Sb3GaSe4Te2, 2D form | r2SCAN+D3(BJ) (remark: doubtful) | ionization energy 4.88 eV
CdI2-type stannic selenide, 2D form, 1 layer thick | r2SCAN+rVV10 | ionization energy 6.30 eV
rhombohedral Cd2Zn3S3Se2 (11-20) [R3m, no. 160], 7.9-Å-thick slab | LDA | ionization energy 6.18 eV
MgTe, (10-10) film, about 12 Å thick, with S for the outermost Te | PBE+D3(BJ) | ionization energy 5.68 eV
trigonal ordered Ge0.25Si0.75 (11-20) [P3m1, no. 156], film thickness: 7.7 Å, termination: H | GGA-PBEsol | ionization energy 4.80 eV
arsenic, 2D form | GGA-PBEsol (remark: doubtful: the cell's symmetry or starting geometry may have kept it from a lower structure) | ionization energy 4.10 eV
Pt3TeSe5, 2D form | HSE (remark: doubtful) | ionization energy 5.72 eV
Pb4S2SeTe [C2/m], (100) surface, 7.0 Å film | GGA-PBEsol | ionization energy 5.22 eV